First-principles data

When the CuMgP (110) surface (No. 216) (6.1 Å film) is calculated with HSE, the surface energy γ is 0.82 J/m^2.